1. Ba5Ag2 (C2/c), (110) surface, ending in Ba over BaAg: r2SCAN meta-GGA scalar surface stress ½ Tr f (positive if tensile) 0.4 N/m
2. MnCoRhGa (F-43m, no. 216), (110) face, MnCoRhGa termination above MnCoRhGa: r2SCAN meta-GGA scalar surface stress ½ Tr f (positive if tensile) 1.9 N/m
3. Pd5B2 (C2/c, no. 15), (110) face, a half-occupied layer of Pd termination above PdB: r2SCAN meta-GGA scalar surface stress ½ Tr f (positive if tensile) 0.9 N/m
4. NbFeGe (Amm2), (120) surface, ending in half a plane of Fe over Nb: r2SCAN meta-GGA scalar surface stress ½ Tr f (positive if tensile) -0.2 N/m
5. L12 ZrPt3, (110) face, a half-occupied layer of ZrPt termination above 2 Pt: r2SCAN meta-GGA scalar surface stress ½ Tr f (positive if tensile) 3.0 N/m
6. Mg3ZnIn2 (P4/mmm, no. 123), (103) face, Mg termination above In: r2SCAN meta-GGA scalar surface stress ½ Tr f (positive if tensile) 1.4 N/m
7. KC6O3NH2Cl2 (P-1, no. 2), (01-1) face, a half-occupied layer of Cl termination above H: r2SCAN+rVV10 scalar surface stress ½ Tr f (positive if tensile) 0.0 N/m
8. MgMn3Ru3As4 (P-6m2, no. 187), (11-20) face, As termination above MnRu: r2SCAN meta-GGA scalar surface stress ½ Tr f (positive if tensile) 2.1 N/m